SiF adsorbate on Rh(100) by rev-vdW-DF2 -> q_Bader(ads) 0.61 e, work function shift on adsorption at 1 adsorbate per 1.16 nm² 0.28 eV, top harmonic vibrational frequency of the adsorbed species 853 cm-1
CH2 adsorbed on Ir(111) precovered with 2.9 CH2CHCH2 per nm², 1.03 nm² cell by rev-vdW-DF2 -> q_Bader(ads) -0.27 e, work function change upon adsorption, ΔΦ 0.01 eV, top harmonic vibrational frequency of the adsorbed species 2945 cm-1